DFT results

With r2SCAN, we obtain for MgZnS$_2$ [P3m1] (3 + 3 superlattice) a Debye temperature Θ$_D$ from the average sound velocity of 354.9 K.
With PBEsol, we obtain for Sb3TeS [P2/m] (1 + 1 superlattice) a density of states N(E) averaged over approximately E$_F$ ± 0.4 eV of 0.467 states/eV per atom.
Calculations on CVMo [P3m1] (3 + 3 superlattice) with r2SCAN yield a density of states N(E) averaged over approximately E$_F$ ± 0.4 eV of 0.515 states/eV per atom.
With r2SCAN, we obtain for BaCo$_2$Ga$_2$ [I4/mmm] (remark: doubtful: it includes the strain energy of another functional's geometry) an E$_{form}$ of -0.1 eV/atom.
Calculations on YCu$_3$P$_2$ [P$\bar{3}$m1] with r2SCAN yield an E$_{form}$ of -0.7 eV/atom.
Calculations on GePoTe [P2$_1$/m] with rev-vdW-DF2 yield a V/N of 30 Å3/atom.
Calculations on YLa$_3$O [Pm$\bar{3}$m] with SevenNet-l3i5 (machine-learned potential) yield an E$_{form}$ of -1.1 eV/atom.
With MACE-MPA-0 (machine-learned potential), we obtain for TiNi$_2$Ge$_2$ [I4/mmm] an E$_{form}$ of -0.4 eV/atom.
With PET-OMat-S (machine-learned potential), we obtain for Mn3Fe3Co2 [Pmm2] (1 + 1 superlattice) an incompressibility of 261 GPa.
Calculations on TlKS [Pnma] with r2SCAN yield an electron band mass of 0.59 m_e.
Calculations on InGaAl₂Sb₂As₂ [No. 16] ((2+2) SL) with r2SCAN yield a V/N of 22 Å3/atom.
With evGW@r2SCAN, we obtain for SnSe$_2$ [I$\bar{4}$2d] a median photon energy of the optical transitions of 6.097 eV.
Calculations on ReMoS$_2$SeTe [P3m1] (1 + 1 superlattice) with rev-vdW-DF2 yield a V/N of 20 Å3/atom.
With PET-OMat-S (machine-learned potential), we obtain for Mg$_3$Cd$_3$S$_2$Te$_4$ [Cm] a polycrystalline shear modulus in the Voigt-Reuss-Hill approximation of 15.03 GPa, a Hill-averaged Young's modulus of 40.04 GPa, a Poisson's ratio (Hill) of 0.332, a polycrystalline longitudinal sound velocity of 3.701 km s⁻¹, a polycrystalline transverse sound velocity of 1.856 km s⁻¹ and a Debye temperature Θ$_D$ from the average sound velocity of 196.8 K.
With HSE06, we obtain for FeRuAlP [Pmm2] (1 + 1 superlattice) (remark: doubtful: the cell isn't fully relaxed) a magnetization M of 0.5 μB/atom.
Calculations on Ag$_2$Pt [P$\bar{3}$m1] with HSE06 yield a density of states N(E) averaged over approximately E$_F$ ± 0.4 eV of 0.277 states/eV per atom.